Calculated properties

- Ca2ZnOsO6 (space group P21/c): r2SCAN magnetisation 0.20 T, spin polarisation at Fermi level 100 %
- Zn2Mn(PO4)2 (space group P21/c): r²SCAN+U calculated least direct gap 3.32 eV
- intermetallic Sc2Zn15Al2 (space group R-3m): r2SCAN states at the Fermi level 0.19 per eV per atom
- sodium lithium plutonium bromide (NaLiPuBr6) (space group P-31c): r²SCAN+rVV10 site moments (Pu) 4.02 μB, site moments (Br) -0.04 μB
- titanium niobium antimonide (Ti3NbSb) (space group P-1): r2SCAN electrons per atom (filled shells, Ti 3d) 2.9, band centre from the Fermi level (filled shells, Ti 3d) -1.31 eV, electrons per atom (filled shells, Nb 4d) 4.5, band centre from the Fermi level (filled shells, Nb 4d) -1.73 eV, electrons per atom (filled shells, Sb 5s) 1.5, band centre from the Fermi level (filled shells, Sb 5s) -10.58 eV
- PdInGa5 (space group P4/mmm): r2SCAN reflectance (450 nm) 85 %, reflectance (550 nm) 85 %, reflectance (633 nm) 85 %, reflectance (650 nm) 85 %
- intermetallic Ti5AlPb2 (space group I4/mcm): r2SCAN mean Bader basin volume (Ti) 13.7 Å³, mean Bader basin volume (Al) 21.1 Å³, mean Bader basin volume (Pb) 30.0 Å³
- Co20Al3B6 (space group Fm-3m): r2SCAN states at the Fermi level per eV per atom of its element (Co 3d) 1.04, states at the Fermi level per eV per atom of its element (Al 3p) 0.32, states at the Fermi level per eV per atom of its element (B 2p) 0.24
- (NH4)2C8O4F4 (space group C2/m): HSE06 calculated least direct gap 4.47 eV, calculated band gap with spin-orbit coupling 4.28 eV
- intermetallic Ti8CoAu3 (space group P4/mmm): r2SCAN calculated band gap 0.00 eV
- LiThNS (space group P4/nmm): r2SCAN hole mass (in the ab plane) 0.77 m_e
- C11H10N2O4 (space group P-1): r²SCAN+rVV10 shifted to the HSE06 gap refractive index at 589 nm (at 56° from a) 1.51, refractive index at 589 nm (at 38° from b) 1.87, refractive index at 589 nm (at 36° from c) 2.04
- ScZrFeNi (space group P4mm): r2SCAN magnetisation 0.14 T, spin polarisation at Fermi level 6 %
- calcium technetium oxide (Ca3TcO6) (space group R-3): r2SCAN magnetic moment 0.10 μB/atom
- nickel plutonium oxide (Ni2PuO6) (space group Pnnm): r²SCAN+U formation energy -1.54 eV/atom
- intermetallic TaRhGa2 (space group P4/mmm): r2SCAN interband ε2 (0.5 eV) 27, interband ε2 (0.75 eV) 31, interband ε2 (1 eV) 37, interband ε2 (1.25 eV) 34, interband ε2 (1.5 eV) 29, interband ε2 (2 eV) 21